At the DFT-PBEsol level, the (10-10) surface plane of Pt2Al3 (P-3m1, trigonal) (thickness t = 7.3 Å) shows an electronic DOS in a window of about ±0.2 eV centered on the Fermi energy of 0.273 states/eV per atom.
At the PBE+D3 level, a neutral Si vacancy defect in ordered Sn0.5Si0.5O2 (C2221, orthorhombic) (24-atom simulation cell) shows a calculated widest DOS gap near the Fermi level EF of 1.075 eV and a calculated gap between the highest occupied and lowest unoccupied levels of 1.075 eV.